{"formula": "BiAsTe3", "sg": "R3m", "xc": "MGGAC", "computed direct band gap [eV]": 0.776}
{"formula": "KMg4PAs2", "sg": "P4/mmm", "xc": "GLLB-SC", "remark": "doubtful", "conduction-band effective mass [m_e]": 0.40}
{"formula": "ZrVSi", "sg": "P-62m", "xc": "HSE06", "computed E_gap [eV]": 0.00}
{"formula": "V2MoS6", "sg": "P-6m2", "xc": "LDA", "net magnetization [μB/atom]": 0.10}
{"formula": "TiZrCoSi2", "sg": "C2/m", "xc": "r²SCAN", "mass per unit volume [g/cm3]": 5.710, "mean distance to the closest neighbouring atom [Å]": 2.410, "unit cell dimension a [Å]": 9.812, "b-axis length [Å]": 3.731, "length of lattice vector c [Å]": 9.134, "lattice angle β of the conventional cell [degrees]": 117.8}
{"formula": "Hf3Zr3PdSb2", "sg": "P-62m", "case": "biaxial ε∥ = +3%, (0001) plane", "xc": "PBEsol", "cell volume per atom [Å^3/atom]": 21.6}
{"formula": "La2YBiTe2", "sg": "Imm2", "case": "uniaxial strain ∥ [001]: +1.2%", "xc": "r²SCAN+SOC", "computed E_gap [eV]": 0.00}
{"formula": "CdSiP2", "sg": "I-42d", "case": "-2.4% uniaxial strain along [110]", "xc": "evGW0@PBEsol", "computed E_gap [eV]": 1.98, "measured": "CdSiP2 (chalcopyrite, I-42d): band gap 2.21 eV (300 K, pseudodirect, undoped)"}